PET-OMat-S (machine-learned potential) run on nickel aluminum selenide (Ni6AlSe2) in #107 finished: bulk modulus B0 = 129 GPa
DFT-PBEsol run on tungsten boride (WB) in #141, on the lattice of MnB finished: bulk modulus B0 = 902 GPa
MACE-MPA-0 (machine-learned potential) run on Cu3AsS3Se in #8 finished: bulk modulus B0 = 60 GPa
PET-OMat-S (machine-learned potential) run on strontium indium tin germanide (Sr3In2SnGe) in #44 finished: bulk modulus B0 = 35 GPa
MACE-MPA-0 (machine-learned potential) run on Bi2Si2O7 in #227 finished: bulk modulus B0 = 217 GPa
SevenNet-l3i5 (machine-learned potential) run on MnCo3Al2 intermetallic in #123 finished: bulk modulus B0 = 220 GPa
PET-OMat-S (machine-learned potential) run on MgMn2Rh3 intermetallic in #123 finished: bulk modulus B0 = 142 GPa
PET-OMat-S (machine-learned potential) run on hafnium niobium vanadium nitride (HfNbV2N4) in #123 finished: bulk modulus B0 = 263 GPa
DFT-PBEsol run on Co2NiCu intermetallic in #11 finished: bulk modulus B0 = 217 GPa
DFT-PBEsol run on calcium indium chloride (CaInCl3) in #160 finished: bulk modulus B0 = 22 GPa
DFT-r2SCAN run on Rb3TeO3F3 in #146 finished: bulk modulus B0 = 36 GPa
MACE-MPA-0 (machine-learned potential) run on Zn4O3Se in #121 finished: bulk modulus B0 = 103 GPa